Task: estimate the vdW-DF-cx result for Cu2 La1 Ni2 Sc1 (P-3m1) (remark: doubtful: it includes the strain energy of another functional's geometry).
Answer: energy of mixing from LaScCu4 and LaScNi4 in the P6/mmm structure -7.563 meV/atom